Calculated properties

| Crystal | Space group | System | Theory | Result |
|---|---|---|---|---|
| AuGaTe₂ | #156 | +2% biaxial strain in the (0001) plane | optB88-vdW | calculated E_gap 0.00 eV |
| NiCoSi4 | P4/mmm | - | SevenNet-0 (machine-learned potential) | average volume per atom 13.1 Å3/atom |